Computed values

Within PET-OMAD-S (machine-learned potential), a neutral Zr vacancy defect (VZr) (site 1 of 3) in trigonal ordered Hf1.5Zr1.5CN2 (P3m1) (36-atom cell, from the pure elements) is found to have a formation enthalpy of 5.7 eV.

The (100) surface of tetragonal InPd2Pu2 (P4/mbm) (3.7 Å film) was studied in PBEsol (remark: not the ground state), where its work function equals 3.1 eV.

W on the Mo site (WMo) (site 1 of 2) in monoclinic CaMoO4 (C2/m) (25% W) was studied in HSE06, where its lattice parameter a equals 11.00 angstrom, its lattice constant b equals 10.12 angstrom, its length of lattice vector c equals 7.481 angstrom, its mean distance between the dopant and its 4 nearest neighbours equals 1.773 angstrom and its lattice volume change on a per-atom basis equals 0.181 %.

Fe on the Ti site (FeTi) (12-fold site) in tetragonal Se4Ti5 (I4/m) (1 in 15) was studied in HSE03, where its maximum atom-resolved spin moment equals 3.089 μB.

Within r2SCAN, rhombohedral Al4Co2Rh (R-3m) is found to have a density of states within about 0.2 eV of the Fermi energy of 0.600 states/eV per atom.

Within HSE06, tetragonal CrO4Sc (I41/amd) is found to have a density of states within about 0.4 eV of the Fermi energy of 0.004 states/eV per atom and a maximum atom-resolved spin moment of 0.848 μB.

monoclinic ordered In0.8Al0.2As0.8Sb0.2 (Cm) was studied in HSE06, where its theoretical bandgap energy equals 0.5 eV.

hexagonal AgAs2AuCa2 (P-6m2) was studied in HSE06 (remark: doubtful: it includes the strain energy of another functional's geometry), where its ΔE_f equals -0.9 eV/atom.

Within PBEsol, Ti3SiO (Cmcm) is found to have a mean atomic volume of 13 Å³/atom.

Within PET-MAD-S 1.6 (machine-learned potential), a neutral N vacancy defect (VN) (next to 2 Al and 2 In) in tetragonal ordered In0.4Ga0.2Al0.4N (I-4m2) (50-atom cell, from the pure elements) is found to have a formation enthalpy of 2.2 eV.

Within r2SCAN+D3(BJ), a freestanding sheet of monoclinic In2SSe2 (C2/m) (1 layer) is found to have a hole effective mass (harmonic mean over directions) of 0.368 m₀.

K on the Sc site (KSc) in monoclinic wolframite NbO4Sc (1 in 8) was studied in PBEsol, where its substitutional energy equals 9.8 eV.